Calculated properties

| crystal | system | method | remark | ΔEB(O 1s, initial state) with respect to the pristine-film O average [eV] | initial-state O 1s core-level shift (CLS) from the same atom's binding energy in the pristine structure [eV] |
|---|---|---|---|---|---|
| a-InGaZnO4 obtained at a quenching rate of 3 K ps⁻¹ | O atom (neighbours Ga at 1.87 Å (which has 4 O), Ga at 1.91 Å (5 O), Zn at 2.15 Å (4 O), Zn at 2.24 Å (3 O); 3.17 Å from the defect) at an O vacancy (charge 0; the missing O was bonded to 1 Ga and 3 Zn; nearest metals Ga at 1.6 Å, Zn at 1.8 Å, Zn at 1.8 Å, Zn at 3.1 Å and Ga at 3.4 Å) | r²SCAN | not checked against measurements; a learned potential made the glass; with the core hole its sign may differ | 1.03 | 0.54 |